Simulation summary

compound & system & functional & remark & result \\
\hline
MoN(PF3)3* → MoN(PF3)2* + PF3* on the Mo/N-terminated β-Mo2N(001) surface & - & r2SCAN+rVV10//rev-vdW-DF2 & this method puts whole depositions too far uphill; the program warned about an electronic state & reaction energy with each species adsorbed separately -0.10 eV \\
Si52N56H16 supercell representing Si-rich amorphous SiN:H with 13 at% H & reaction Si-Si + HCl → Si-Cl + H-Si of one molecule with one Si-Si bond, lowest value found among bonds of this type & rev-vdW-DF2 on r2SCAN+rVV10 geometries & the same calculation in r2SCAN+rVV10 missed its lab check on reaction energies; the glass is a bond-switching model & energy of reaction from the separated gas molecule and glass, negative when energetically favored -0.77 eV \\
CH3N(CH3)CHCH(a) → CH3N(CH2)CHCH(a) + H(a) on CoSi2(110)-Co/Si & - & optB88-vdW//rev-vdW-DF2 & not checked against measurements & reaction energy with each species adsorbed separately 0.23 eV \\
(0001) surface of β-Si3N4 with 6.0 NH2 nm⁻² and 6.0 NH nm⁻² & etch step (*N)2Si(OH)2 + H2O(g) + NH3(g) → (*N)Si(OH)3 + *NH + NH3(g) (H2O breaking the Si-N back bond, with NH3 as the proton's relay; once the site has reacted with 1 H2O; the site also has a dative bond to *NH2), 1.50 nm^2 surface supercell & ωB97M-V//r2SCAN+rVV10 & not checked against measurements; other bonds change too & reaction energy at infinite separation of both reactants and products -1.58 eV; overall reaction energy at the most favorable site found, separated reactants to separated products -1.64 eV; reaction energy before product desorption, relative to the separated reactants -1.95 eV; desorption energy of the volatile product 0.36 eV \\
the reaction HfH(NH)Cl* → Hf(NH)Cl* + H* on Hf/N-terminated HfN(100) & - & r2SCAN+rVV10//rev-vdW-DF2 & this method puts whole depositions too far uphill & reaction energy with each species adsorbed separately 0.40 eV \\
reaction Ni(tmeda)Cl* + AlH3Cl* → NiH(tmeda)Cl* + AlH2Cl* on Al-terminated Ni2Al3(10-11) & tmeda: tetramethylethylenediamine & rev-vdW-DF2 & this method puts whole depositions too far uphill & reaction energy with each species adsorbed separately -0.06 eV \\
dissociation of adsorbed CH3OH into adsorbed CH3 and OH on Ru(10-15) with 1.8 ethylbenzene (PhEt) molecules per nm² already adsorbed & 1.69 nm² cell, PhEt: ethylbenzene & rev-vdW-DF2 & not checked against measurements & reaction energy with each species adsorbed separately -1.35 eV \\
reaction cyclo[CCHCH2CH2CHCHCHCH]* → cyclo[CCHCH2CHCHCHCHCH]* + H* on Al/Cu-terminated θ-CuAl2(101) & - & rev-vdW-DF2 & not checked against measurements & reaction energy with each species adsorbed separately 0.22 eV \\
non-crystalline SiOCN with 11 atom % H (represented by Si40O40N18C10H14) & reaction Si-O + HCl → Si-Cl + H-O of one molecule with one Si-O bond, arithmetic mean across 3 typical bonds & r2SCAN on r2SCAN+rVV10 geometries & the same calculation in r2SCAN+rVV10 missed its lab check on reaction energies; the glass is a bond-switching model; many such bonds gave no path; at some sites the attacked bond doesn't fully break & energy of reaction from the separated gas molecule and glass, negative when energetically favored 1.97 eV \\
TiI4* + Si* → TiI3* + SiI* on the Si/Ti-terminated Ti5Si3(0001) surface & - & rev-vdW-DF2 & this method puts whole depositions too far uphill; the program warned about an electronic state & reaction energy with each species adsorbed separately -0.79 eV \\
HCOOH* → HCO* + OH* on CH2CHCH2-precovered Rh(211) (2.8 CH2CHCH2/nm²) & cell cross-section 1.07 nm^2 & RPBE//rev-vdW-DF2 & not checked against measurements; an adsorbed state may be short-lived & reaction energy with each species adsorbed separately -0.05 eV \\
hydroxylated α-phase Al2O3(0001) at 15.3 bridging OH per nm² & reaction O-H* + Y(MeCp)3 → O-Y(MeCp)2* + MeCpH (first ligand exchange), slab area 1.37 nm² per cell & rev-vdW-DF2//r2SCAN+rVV10 & not checked against measurements & energy of reaction ΔEr (reactants and products both separated) -0.02 eV; overall reaction energy at the most favourable site found (isolated reactants → isolated products) -0.57 eV; ΔE (separated reactants → adsorbed products, before desorption) -0.48 eV; E_des of the gas-phase product 0.46 eV \\
Si(100)-(2×1), with one Cl on each dimer atom & etch step Cl(g) → Cl (on the site's own Si), with the surface's P-Si and Si-Cl parted, and Si-Cl formed (the first reaction of Cl• near the Si-Si dimer bond of (*Si)2(*SiCl)SiCl; doped with P; P in place of a subsurface Si, two bonds from the site), 1.18 nm² cell & RPBE//r2SCAN+rVV10 & not checked against measurements; without the halogen atom's spin-orbit coupling & reaction energy referenced to the separated reactants -2.45 eV \\
loss of one ligand from Al(N(CH3)2)3* to form Al(N(CH3)2)2* and N(CH3)2* on aluminum/ruthenium-terminated RuAl(110) & - & r2SCAN+rVV10//rev-vdW-DF2 & this method puts whole depositions too far uphill; the slab's lower magnetic state isn't used & reaction energy with each species adsorbed separately 0.33 eV \\
otherwise clean GaAs(110) & reaction Ga(C2H5)2* → GaC2H5* + H* + C2H4(g) (β-hydride elimination; the group's β H atom goes to a surface Ga atom that is three or more bonds from its site) at two bonded surface atoms (Ga-H and As-Ga(C2H5)2), 1.35 nm² cell & RPBE//r2SCAN+rVV10 & not checked against measurements & reaction energy including product desorption 0.80 eV; ΔEr to the adsorbed product state, prior to desorption 0.77 eV; desorption energy of the gas-phase product 0.03 eV \\
dissociation of adsorbed Pt(CH3)2(CO)2 into adsorbed Pt(CH2)(CH3)(CO)2 and H on Pt(111) & - & RPBE//rev-vdW-DF2 & this method puts whole depositions too far uphill; a bond is so stretched that an adsorbate may be little more than its pieces; a ligand is bound by another atom than usual & reaction energy with each species adsorbed separately -0.05 eV \\
clean Si(001)-2×1 at an in-plane strain of +3.0% & reaction C (second layer) + Si (top layer) → C (top layer) + Si (second layer) (direct exchange between the top two layers; the two bonded atoms swap places directly, with no adatom or vacancy to help), periodic surface cell, 2.51 nm² & rev-vdW-DF2//r2SCAN+rVV10 & not checked against measurements; a bare dimer is flat rather than buckled in some state; on this stretched face a flat dimer may be lower; the reference surface relaxed to a lower form; the surface rearranged as it relaxed & net energy change on reaction, ΔE -0.49 eV \\
MoSi2(110) surface step CH3CH2CH2(a) → CH3CH2CH(a) + H(a) (tetragonal phase, Mo/Si-terminated) & - & RPBE//rev-vdW-DF2 & not checked against measurements & reaction energy with each species adsorbed separately 0.18 eV \\
the reaction HCOOH* → CHOH* + O* on Ir(211) precovered with 1.6 acac per nm² & 1.82 nm² cell, acac: acetylacetonate & r2SCAN+rVV10//rev-vdW-DF2 & not checked against measurements; the layer rearranges into a lower form than its reference; the layer has a lower arrangement that the search missed; the search may have missed a lower arrangement of the layer & reaction energy with each species adsorbed separately -0.71 eV \\
amorphous Ta2O5 & reaction Ta-O + CH3OH → Ta-OCH3 + H-O of one molecule with one Ta-O bond, at one 1.97 Å bond picked for a low transition state and for a low product, with the attacked Ta bonded to 6 O, and the leaving O to 2 Ta at an angle of 171° to the bond & r2SCAN+rVV10 & this method missed its lab check on reaction energies; a learned potential made the glass; other bonds change too; the search is unsure in glasses with a metal; the attacked bond doesn't fully break & energy of reaction from the separated gas molecule and glass, negative when energetically favored -0.78 eV \\
diamond(100)-(2×1):H, one H on each dimer atom & etch step (*C)2(*CH)CH → the surface without it + CH2(g) (CH2 leaving, with its neighbour's H), 1.01 nm^2 surface supercell & r2SCAN+rVV10 & this method missed its lab check on desorption; for the first to leave a perfect terrace; its electronic state is in doubt; other bonds change too & net reaction energy after product desorption 10.44 eV \\
Br-loss step ScBr3* → ScBr2* + Br* on the ScSi(010) slab (Sc/Si-terminated, bulk cell edges c < a < b) & - & rev-vdW-DF2 & this method puts whole depositions too far uphill & reaction energy with each species adsorbed separately 0.56 eV \\
dissociation of adsorbed SiH3CH3 into adsorbed SiH2CH3 and adsorbed H on Ni-terminated δ-Ni2Si(100), axes ordered b < a < c, at a CO precoverage of 5.7 nm⁻² & cell cross-section 1.05 nm^2 & RPBE//rev-vdW-DF2 & not checked against measurements; the layer rearranges into a higher form than its reference, and a lower one may exist & reaction energy with each species adsorbed separately 0.14 eV \\
hydrogen transfer from cyclo[CH2CH2CH2CHCH]* to the mixed Al–Cu-terminated η2-CuAl(001) surface (axes b < c < a), giving cyclo[CH2CH2CHCHCH]* + H* & - & rev-vdW-DF2 & not checked against measurements & reaction energy with each species adsorbed separately 0.27 eV \\